derived from HSE06, and from the study of doping limits (r2SCAN+rVV10, against HSE06's band edges) gives BaAs2Se4 [P21/c] a doping-limit window width of 0.82 eV.
derived from HSE06, and from the study of doping limits (r2SCAN, against HSE06's band edges) gives Sr2AlSbO6 [Fm-3m] a doping-limit window width of 2.42 eV.
derived from HSE06, and from the study of doping limits (r2SCAN, against HSE06's band edges) gives NaMgAs [P4/nmm] a doping-limit window width of 2.28 eV.
derived from HSE06, and from the study of doping limits (r2SCAN, against HSE06's band edges) gives brownmillerite Ba2In2O5 a doping-limit window width of 2.27 eV.
derived from HSE06, and from the study of doping limits (r2SCAN, against HSE06's band edges) gives Al2GeTe [I-42d] a doping-limit window width of 1.14 eV.
derived from HSE06, and from the study of doping limits (r2SCAN, against HSE06's band edges) gives ZnPdP2O7 [Imma] a doping-limit window width of 2.17 eV.
derived from HSE06, and from the study of doping limits (r2SCAN+rVV10, against HSE06's band edges) gives zinc-blende InAs [F-43m] a doping-limit window width of 2.40 eV.
derived from HSE06, and from the study of doping limits (r2SCAN, against HSE06's band edges) gives BaSiN2 [Cmce] a doping-limit window width of 3.38 eV.
derived from HSE06, and from the study of doping limits (r2SCAN, against HSE06's band edges) predicts that MgB4 [Pnma] has a doping-limit window width of 2.42 eV.
derived from HSE06, and from the study of doping limits (r2SCAN, against HSE06's band edges) predicts that chalcopyrite ZnSiP2 [I-42d] has a doping-limit window width of 2.13 eV.
derived from HSE06, and from the study of doping limits (r2SCAN+rVV10, against HSE06's band edges) predicts that BaSbTe3 [P212121] has a doping-limit window width of 0.61 eV.
derived from HSE06, and from the study of doping limits (r2SCAN+rVV10, against HSE06's band edges) predicts that Cu2MgGeTe4 [I-42m] has a doping-limit window width of 0.47 eV.
derived from HSE06, and from the study of doping limits (r2SCAN+rVV10, against HSE06's band edges) gives Cd4GeSe6 [Cc] a doping-limit window width of 1.49 eV.
derived from HSE06, and from the study of doping limits (r2SCAN, against HSE06's band edges) gives Zn2TeS [I-42d] a doping-limit window width of 2.67 eV.
derived from HSE06, and from the study of doping limits (r2SCAN+rVV10, against HSE06's band edges) predicts that HgCd3Se4 [P-43m] has a doping-limit window width of 1.73 eV.
derived from HSE06, and from the study of doping limits (r2SCAN, against HSE06's band edges) gives chalcopyrite CdGeP2 a doping-limit window width of 1.73 eV.
derived from HSE06, and from the study of doping limits (r2SCAN+rVV10, against HSE06's band edges) predicts that CsAgZrTe3 [P21/m] has a doping-limit window width of 1.55 eV.
derived from HSE06, and from the study of doping limits (r2SCAN, against HSE06's band edges) gives stannite Cu2CdSiTe4 a doping-limit window width of 0.64 eV.
derived from HSE06, and from the study of doping limits (r2SCAN+rVV10, against HSE06's band edges) gives Zn2SnGeP4 [I-4] a doping-limit window width of 1.50 eV.
derived from HSE06, and from the study of doping limits (r2SCAN+rVV10, against HSE06's band edges) predicts that stannite Cu2ZnGeS4 [I-42m] has a doping-limit window width of 0.66 eV.
derived from HSE06, and from the study of doping limits (r2SCAN+rVV10, against HSE06's band edges) gives chalcopyrite MgSnAs2 [I-42d] a doping-limit window width of 1.14 eV.
derived from HSE06, and from the study of doping limits (r2SCAN, against HSE06's band edges) predicts that CdInPSe [R3m] has a doping-limit window width of 1.33 eV.
derived from HSE06, and from the study of doping limits (r2SCAN, against HSE06's band edges) predicts that Ag2HgSiSe4 [I-42m] has a doping-limit window width of 0.55 eV.
derived from HSE06, and from the study of doping limits (r2SCAN+rVV10, against HSE06's band edges) gives MgZn2Se3 [Cc] a doping-limit window width of 3.02 eV.
derived from HSE06, and from the study of doping limits (r2SCAN, against HSE06's band edges) predicts that BeCdSn2P4 [I-4] has a doping-limit window width of 1.23 eV.
derived from HSE06, and from the study of doping limits (r2SCAN, against HSE06's band edges) predicts that Ga5As3Te3 [Pmm2] has a doping-limit window width of 1.03 eV.
derived from HSE06+D3, and from the study of doping limits (r2SCAN, against HSE06's band edges) predicts that ZnSiSb2 [I-42d] has a doping-limit window width of 0.88 eV.
derived from HSE06, and from the study of doping limits (r2SCAN+rVV10, against HSE06's band edges) gives HgCdTe2 [P-4m2] a doping-limit window width of 1.23 eV.
derived from HSE06, and from the study of doping limits (r2SCAN, against HSE06's band edges) gives YInO3 [P63cm] a doping-limit window width of 3.53 eV.
derived from HSE06, and from the study of doping limits (r2SCAN+rVV10, against HSE06's band edges) predicts that defect chalcopyrite ZnGa2Te4 [I-4] has a doping-limit window width of 0.93 eV.
derived from HSE06, and from the study of doping limits (r2SCAN, against HSE06's band edges) predicts that Ga7AlAs8 [F-43m] has a doping-limit window width of 2.39 eV.
derived from HSE06, and from the study of doping limits (r2SCAN, against HSE06's band edges) predicts that CuMg2InSe4 [I-42m] has a doping-limit window width of 1.00 eV.